strontium diphosphate [Pnma, #62] was studied in r2SCAN+rVV10, where its net magnetization equals 0.0 Bohr magnetons per atom.
cadmium pyroarsenate [C2/c, #15] was studied in DFT (r2SCAN), where its net magnetization equals 0.0 Bohr magnetons per atom.
In<sub>11</sub>O<sub>48</sub>VW<sub>12</sub> [Cmmm, #65] was studied in r2SCAN+U (remark: the magnetic order is undecided), where its net magnetization equals 0.2 Bohr magnetons per atom.
Na4CoO3 [Cc] was studied in r2SCAN+rVV10, where its net magnetization equals 0.0 Bohr magnetons per atom.
Within DFT (r2SCAN), Sn2WO5 [P21/c] is found to have a net magnetization of 0.0 Bohr magnetons per atom.
Ga<sub>2</sub>TbZn<sub>2</sub> [I4/mmm, #139] was studied in DFT (r2SCAN) (remark: 4f moments left out), where its net magnetization equals 0.0 Bohr magnetons per atom.
Ga<sub>2</sub>O<sub>6</sub>Ti<sub>7</sub> [C2/m, #12] was studied in DFT (r2SCAN), where its net magnetization equals 0.0 Bohr magnetons per atom.
Within DFT (r2SCAN), beta-YDS [C2/m, #12] is found to have a net magnetization of 0.0 Bohr magnetons per atom.
ErTa<sub>3</sub>O<sub>9</sub> [P2<sub>1</sub>/m, #11] was studied in DFT (r2SCAN) (remark: 4f moments left out), where its net magnetization equals 0.0 Bohr magnetons per atom.
Within r2SCAN+rVV10, MnNiSi<sub>2</sub> [P2<sub>1</sub>, #4] is found to have a net magnetization of 0.0 Bohr magnetons per atom.
Within r2SCANh, CuIn<sub>2</sub>PSe<sub>2</sub> [I-4m2, #119] is found to have a net magnetization of 0.0 Bohr magnetons per atom.
CuSbTe [Pnma] was studied in DFT (r2SCAN), where its net magnetization equals 0.0 Bohr magnetons per atom.
GaTi15O32 [P-4m2] was studied in DFT-PBEsol, where its net magnetization equals 0.0 Bohr magnetons per atom.
Ga<sub>2</sub>S<sub>5</sub>Sn<sub>2</sub> [Pna2<sub>1</sub>, #33] was studied in DFT (r2SCAN), where its net magnetization equals 0.0 Bohr magnetons per atom.
Pt11SiS24 [R-3] was studied in rev-vdW-DF2, where its net magnetization equals 0.0 Bohr magnetons per atom.
Within PBE0, Ag8Pt(BC4N4)7(CN)4 [Cm] is found to have a net magnetization of 0.0 Bohr magnetons per atom.